a mean-field microkinetic model on rev-vdW-DF2 (worse than guessing on published processes) run on thermal ALD of RuAl on Al/Ru-terminated RuAl(110) from Ru3(CO)12, then Al(C2H5)3, doses: 10 Pa for 2 s then 100 Pa for 10 s, with 5 s purges (remark: this model missed its lab check; growth from the precursor alone may be false; the model has no sink for the precursor's carbon, so any that stays limits growth; no growth of RuAl, with solid C favoured; that may be false, as this functional puts deposition too far uphill) finished: net number of Al atoms deposited per unit area per cycle at 100 °C = 0.021 atoms/nm², net number of Ru atoms deposited per unit area per cycle at 100 °C = 0.0086 atoms/nm²